Computed values

Formula, System, Theory, Remark, "Defect formation energy, q = 0 [eV]"
amorphous In2O3 with one added water molecule (intact or forming two hydroxyl groups), "at a site beside a void where it rests at charge 0 as two hydroxyls, with O bonded to In at 2.16 Å, In at 2.29 Å, In at 2.31 Å, and O bonded to In at 2.12 Å, In at 2.24 Å, In at 2.63 Å, Fermi level at the conduction band minimum, against water vapour", DFT-r2SCAN, "a learned potential made the glass; not checked against measurements, and a related check on crystals missed; without dispersion; one site in one model", -1.75